DFT results

r2SCAN+rVV10 run on a shorted capacitor of wurtzite Al0.67Sc0.33N (0001) between Ti-ended TiN(111) electrodes, 8 cation planes thick, ordered alloy with zigzag chains of the rarer cation, rock-salt TiN strained to fit the film, single domain, with 1/3 F added for each outermost cation at its top interface, polarized away from the top interface, planes counted from the interface that the polarization points away from (remark: not checked against measurements; the electrode is strained by up to 5.6%; an interface reacted) finished: layer-averaged cation Bader charge (cation layer 7) = 2.22 e, layer-averaged cation Bader charge (cation layer 8) = 1.74 e
r2SCAN+rVV10 run on short-circuited W(110)/Pca2_1-Hf0.5Zr0.5O2(001)/W(110) heterostructure, 8 cation planes thick, ordered alloy, bcc W strained to fit the film, abrupt single-domain model, polarization counted from cubic fluorite, polarized from bottom to top, one added H atom between cation planes 1 and 2 from the bottom, one per 79 Å², neutral cell, planes counted from the interface the polarization points away from (remark: not checked against measurements) finished: layer-averaged cation Bader charge (cation layer 7) = 2.66 e, layer-averaged cation Bader charge (cation layer 8) = 2.28 e